Simulation summary

r2SCAN-D4//rev-vdW-DF2 gives the sublimation Zn2(C17H32N3)2(Et)2(s) → Zn2(C17H32N3)2(Et)2(g) (C17H32N3 has SMILES CCN(CC)C(=NC1CCCCC1)[N-]C1CCCCC1) (molecular crystal, space group P-1) (remark: the same calculation in rev-vdW-DF2 missed its lab check on differences between like compounds) a static sublimation energy (no vibrations) of 172.7 kJ/mol, a sublimation enthalpy at 298 K of 170.3 kJ/mol and a D4 dispersion part of the static sublimation energy of 129.3 kJ/mol.
rev-vdW-DF2 predicts that the sublimation Ti2(C7H17N2O)2(OiPr)6(s) → Ti2(C7H17N2O)2(OiPr)6(g) (C7H17N2O has SMILES CN(C)CC([O-])CN(C)C) (molecular crystal, space group C2/c, 4 formula units per primitive cell, hypothetical packing copied from the Zr analogue, an ordered model of a disordered crystal) (remark: this method missed its lab check on differences between like compounds; the molecule's bonding changes as it leaves the crystal; this functional's sublimation energies depend on the pseudopotentials) has a static sublimation energy (no vibrations) of 159.5 kJ/mol, a sublimation enthalpy at 298 K (estimated as the static energy minus 2RT) of 154.6 kJ/mol, an energy to separate the crystal into unrelaxed molecules of 192.8 kJ/mol and an energy change of a free molecule on relaxing from its shape in the crystal of -33.3 kJ/mol.
PBE0-D4//rev-vdW-DF2 predicts that solid W(C9H14Si)2 (C9H14Si has SMILES C[Si](C)(C)c1ccccc1) (molecular crystal, space group P212121, 4 formula units per primitive cell, hypothetical packing copied from the Cr analogue) (remark: the same calculation in rev-vdW-DF2 missed its lab check on differences between like compounds) has a static sublimation energy (no vibrations) of 114.9 kJ/mol, a sublimation enthalpy at 298 K (estimated as the static energy minus 2RT) of 110.0 kJ/mol and a D4 dispersion part of the static sublimation energy of 133.7 kJ/mol.
r2SCAN-D4//rev-vdW-DF2 gives solid La(bipy)(hfac)3 (molecular crystal, space group P-1, 4 formula units per primitive cell, hypothetical packing copied from the Tb analogue, an ordered model of a disordered crystal) (remark: the same calculation in rev-vdW-DF2 missed its lab check on differences between like compounds) a static sublimation energy (no vibrations) of 168.5 kJ/mol, a sublimation enthalpy at 298 K (estimated as the static energy minus 2RT) of 163.6 kJ/mol and a D4 dispersion part of the static sublimation energy of 107.8 kJ/mol.